First-principles data

B3LYP-D4/C-PCM gives the intermediate in the aqueous cleavage of the Si-O bond of Si(CH3)3-OSiH3 (a cluster model of a low-k organosilicate) by NH3 (3 further explicit waters, etchant at 1 mol/L, associative path; at this point: adduct) a r(Si–O_leaving) of 1.804 angstrom, a Si-N bond length (entering group) of 2.326 angstrom and a bond angle between the newly attached and departing groups of 180 °.

B3LYP-D4/C-PCM predicts that the third transition state in the aqueous cleavage of the Si-O bond of Si(OH)F2-OSiH3 (a cluster model of SiO2) by water (helped by H2SO4) (3 further explicit waters, etchant at 1 mol/L, its parts already together, associative path; at this point: Si-O breaks) has a r(Si–O_leaving) of 2.237 angstrom and an imag. freq. (abs. value) of 160 1/cm.